First-principles data

Compound; Symmetry; Theory; Density [g/cm^3]; Energy relative to the most stable decomposition products [meV atom⁻¹]; DOS at the Fermi level [per eV per atom]
AuSe6Cl2; P-1; rev-vdW-DF2; 5.43; 61; 0.29